First-principles data

| formula | space group | system | measured | theory | remark | result |
|---|---|---|---|---|---|---|
| (100)-oriented tetragonal YPd₂Sb₂ surface | P4/nmm | 6.7 Å slab | - | GGA-PBEsol | doubtful: it includes the strain energy of another functional's geometry | E_surf 0.84 J m-2 |
| (001)-oriented monoclinic MoCrSi₂ surface | P2₁ | 9.4 Å slab | - | DFT-LDA | - | work function Φ 4.11 eV |
| fcc Ir | Fm-3m | - | - | GGA-PBEsol | - | density of states within about 0.4 eV of the Fermi energy 0.865 states/eV per atom |
| β-Si3N4 | P63/m | Al substituting for Si, 8.33% Al | - | GGA-PBEsol | doubtful: the moment doesn't fit the electron count, so bands are partly filled on this k-mesh | net spin magnetisation per cell 0.776 Bohr magnetons; largest atomic spin magnetic moment 0.129 Bohr magnetons |
| Ge7Si3 | P1 | neutral Si vacancy (site 3 of 3), 30-atom cell | - | GGA-PBE | - | average outward relaxation of the first-neighbor shell around the defect -0.289 Å; maximum displacement of a host atom from its unrelaxed position 0.505 Å |
| monoclinic AlVTe₄ | P2/m | two-dimensional (2D) nanosheet, layer count 1 | - | PBE+D3(BJ) | doubtful | largest atomic spin magnetic moment 1.373 Bohr magnetons |
| (10-10)-oriented 4H-ZnS surface | P6₃mc | 13.3 Å slab | ZnS (phase not stated): electron affinity 3.9 eV (300 K) | GGA-PBE | - | electron affinity (EA) 4.00 eV |
| (11-20)-oriented rhombohedral Ca₂F₃Cl surface | R3m | 7.8 Å slab | - | HSE06@PBE | - | electron affinity (EA) 1.24 eV |